First-principles data

HSE gives the Be–vacancy complex (Be$_\text{B}$–V$_\text{N}$) in h-BN (at the measured lattice, charge -1, spin 1/2, about C2v symmetry, nucleus: B with 3 N at 1.43 to 1.44 Å, 2.47 Å from the atom with the most spin) a ¹¹B nuclear quadrupole coupling eQV_zz/h of 3.53 MHz, a nuclear quadrupole coupling asymmetry η of 0.01, a site spin magnetisation (Voronoi-cell integration) of 0.049 electrons, a s contribution to the site's PAW-sphere spin magnetisation of 0.002 electrons and an integrated p spin density inside the atomic PAW sphere of 0.030 electrons.